DFT results

formula	space group	system	method	result
Au1 Ge1 O5 Sc1	#19	-	r²SCAN+rVV10	crystallographic density Dx 7.27 g/cm^3; signed distance to the hull of all other phases (positive above) 14 meV per atom; energy of cohesion 5.29 eV per atom
Ir2 O5 Sr1	#2	-	r²SCAN+rVV10	formation enthalpy -1.46 eV per atom
N3 O9 Rh1	#167	-	hybrid DFT (HSE06)	formation enthalpy -0.33 eV per atom
LiAgSn2F10·2H2O	#1	(001) face	DFT (r2SCAN)	surface energy γ 0.21 J m-2
F5 Mn2	#15	-	r²SCAN+U+rVV10	net spin moment 0.00 μB/atom
TlSe-type indium(II) telluride	-	(110) face	r²SCAN+rVV10	surface energy γ 0.29 J m-2
Cl6 Cu2 Ni1	#12	-	r²SCAN+U	theoretical minimum vertical gap between the valence and conduction bands 1.09 eV
C2 Mo1 Os5 Re2	#187	-	DFT (r2SCAN)	shear elastic modulus 266 GPa; Young's modulus (Y) 657 GPa